Calculated properties

Calculations on substitutional Ag at the Σ5(210)[001] symmetric tilt grain boundary in fcc Cu (coverage of 1 Ag per 0.14 nm² of grain boundary, strained in tension perpendicular to the boundary at 0 K without Poisson contraction, 30-site bicrystal supercell with a smallest lateral dimension of 3.6 Å and boundaries separated by 12 Å) with RPBE (remark: not checked against measurements) yield a change in peak tensile stress relative to the pristine grain boundary of -23.7 %.

Calculations on the Σ9 (221) symmetric tilt boundary about [1-10] in fcc Ag, with Ga on an Ag site (coverage of 1 Ga per 0.51 nm² of grain boundary, strained in tension perpendicular to the boundary at 0 K without Poisson contraction, 80-site bicrystal supercell with a smallest lateral dimension of 5.8 Å and boundaries separated by 14 Å) with DFT-PBEsol (remark: not checked against measurements; the boundary with Ga gave way in part first, so it may depend much on the loading steps; the clean boundary gave way in part first, so it may depend much on the loading steps; too small to tell from the scatter between runs) yield a change in peak tensile stress relative to the pristine grain boundary of -6.8 %.